Simulation summary

Pca2_1 Hf<sub>0.5</sub>Zr<sub>0.5</sub>O<sub>2</sub> (001) slab in vacuum (6 cation layers), polar axis: c, cation order: alternating Hf/Zr planes, HF uptake per face: 2 per 26 Å² cell, face labels: by as-cut polarization
functional: r2SCAN+rVV10
remark: not checked against measurements; the film left that phase as it relaxed, and what it became depends on the search
effective coordination number in cation layer 1, counted from the positively polarized surface: 6.8
effective coordination number in cation layer 2, counted from the positively polarized surface: 6.7
effective coordination number in cation layer 3, counted from the positively polarized surface: 6.7
effective coordination number in cation layer 4, counted from the positively polarized surface: 6.7
effective coordination number in cation layer 5, counted from the positively polarized surface: 6.7
effective coordination number in cation layer 6, counted from the positively polarized surface: 6.8

a free-standing (-101) film of 8 cation layers cut from monoclinic (P21/c) HfO2, at +3% biaxial strain, bare
functional: r2SCAN+rVV10
remark: not checked against measurements
effective coordination number (ECN) in cation layer 1 from the surface, top and bottom averaged: 4.8
effective coordination number (ECN) in cation layer 2 from the surface, top and bottom averaged: 6.6
effective coordination number (ECN) in cation layer 3 from the surface, top and bottom averaged: 7.0
effective coordination number (ECN) in cation layer 4 from the surface, top and bottom averaged: 6.7

vacuum-separated ZrO<sub>2</sub> (100) slab containing 7 cation layers and constructed from the monoclinic structure (space group P21/c), pristine surface
functional: r2SCAN+rVV10
remark: not checked against measurements
ECoN in cation layer 1 (numbered from the side with the higher vacuum level): 5.2
ECoN in cation layer 2 (numbered from the side with the higher vacuum level): 6.7
ECoN in cation layer 3 (numbered from the side with the higher vacuum level): 6.7
ECoN in cation layer 4 (numbered from the side with the higher vacuum level): 6.7
ECoN in cation layer 5 (numbered from the side with the higher vacuum level): 6.8
ECoN in cation layer 6 (numbered from the side with the higher vacuum level): 6.8